Computed values

Crystal; Symmetry; Theory; Result
orthorhombic TaTiRu10; Imm2; r²SCAN+D3(BJ)-ATM+SOC; electronic density of states near the Fermi level (within about 0.4 eV) 1.015 states/eV per atom
PbZnSeTe; R3m; HSE06; formation energy -0.50 eV atom⁻¹